r²SCAN on r²SCAN+rVV10 geometries run on O-covered Mo(110) (0.50 ML, threefold sites, 2×1), surface Mo atom (bonded to O and 10 Mo, and to O of the adsorbate; 1.1 Å below the adsorbate-free surface's top heavy atom) beside intact adsorbed acetylacetone (enol), surface concentration Γ = 0.89 nm⁻² (remark: at best metastable, as a reacted form is lower) finished: Bader charge of Mo (ground state) = 0.58 e, Bader charge of Mo (with the core hole, counting its charge) = 0.14 e